Computed values

HSE06 predicts that an Al atom (bonded to 5 O at 1.82 to 1.97 Å; 4.7 Å into the amorphous Al2O3 from the interface) in a stack of a-Al₂O₃-coated a-InGa₃Zn₂O₈ (remark: one small model of the interface) has an intrinsic-atomic-orbital (IAO) charge of Al (ground state) of 1.31 e.
HSE06 predicts that an Al atom (bonded to 4 O at 1.76 to 1.91 Å and 1 F at 2.02 Å; bonded to the added F; 2.0 Å into the amorphous Al2O3 from the interface) at an O vacancy with added F (charge +1; 0.3 Å into the amorphous Al2O3 from the interface) in a stack of a-Al₂O₃-coated a-SiO₂ (remark: one small model of the interface; includes a wider rearrangement of the stack) has an intrinsic-atomic-orbital (IAO) charge of Al (ground state) of 1.35 e.
HSE06 predicts that an Al atom (bonded to 4 O at 1.75 to 1.80 Å; 1.6 Å from the defect's centre; 0.9 Å into the amorphous Al2O3 from the interface) at an O vacancy (charge +2; 1.0 Å into the amorphous Al2O3 from the interface) in a stack of a-HfO₂-coated a-Al₂O₃ (remark: one small model of the interface; includes a wider rearrangement of the stack) has an intrinsic-atomic-orbital (IAO) charge of Al (ground state) of 1.30 e.
HSE06 gives an Al atom (bonded to 3 O at 1.71 to 2.20 Å and 1 N at 1.90 Å; 2.5 Å from the defect's centre; 1.0 Å into the amorphous Al2O3 from the interface at the N face (000-1) of Al0.25Ga0.75N) at an O vacancy (charge +2; 1.1 Å into the amorphous Al2O3 from the interface at the N face (000-1) of Al0.25Ga0.75N) in a stack of Al₂O₃ film on the Al₀.₂₅Ga₀.₇₅N(0001) substrate (remark: one small model of the interface; the glass has partly ordered; includes a wider rearrangement of the stack) an intrinsic-atomic-orbital (IAO) charge of Al (ground state) of 1.30 e.
HSE06 gives an Al atom (bonded to 4 O at 1.72 to 1.83 Å; 1.9 Å from the defect's centre; 1.8 Å into the amorphous Al2O3 from the interface) at an O vacancy (charge +2; 0.1 Å into the amorphous In3GaZn2O8 from the interface) in a stack of a-Al₂O₃-coated a-In₃GaZn₂O₈ (remark: one small model of the interface; includes a wider rearrangement of the stack; atoms move off their sites) an intrinsic-atomic-orbital (IAO) charge of Al (ground state) of 1.34 e.
HSE06 predicts that an Al atom (bonded to 6 O at 1.74 to 2.07 Å; 5.8 Å into the amorphous Al2O3 from the interface at the C face (000-1) of 4H-SiC) in a stack of Al2O3 on 4H-SiC(0001) (remark: one small model of the interface) has an intrinsic-atomic-orbital (IAO) charge of Al (ground state) of 1.28 e.
HSE06 predicts that an Al atom (bonded to 5 O at 1.82 to 1.93 Å; 2.3 Å from the defect's centre; 4.2 Å into the amorphous Al2O3 from the interface at the N face (000-1) of GaN) at interstitial H (charge +1; 3.5 Å into the amorphous Al2O3 from the interface at the N face (000-1) of GaN) in a stack of Al₂O₃ film on the GaN(0001) substrate (remark: one small model of the interface; the glass has partly ordered; includes a wider rearrangement of the stack) has an intrinsic-atomic-orbital (IAO) charge of Al (ground state) of 1.33 e.
HSE06 gives an Al atom (bonded to 4 O at 1.70 to 1.79 Å; 5.5 Å into the amorphous Al2O3 from the interface) in a stack of amorphous Al2O3 on amorphous InGaZn4O7 (remark: one small model of the interface) an intrinsic-atomic-orbital (IAO) charge of Al (ground state) of 1.37 e.